Calculated properties

SevenNet-0+D3(BJ) (machine-learned potential) gives ordered Ga0.375Al0.625N [P1] (ordered, space group P1, 58% unlike pairs) an energy difference ΔE with respect to the Pm arrangement having 50% dissimilar-atom pairs of -3.919 meV/atom.

r2SCAN predicts that Al2GaIn3N6 [Cm] has an energy difference ΔE with respect to the Pm arrangement having 50% dissimilar-atom pairs of 0.182 meV/atom.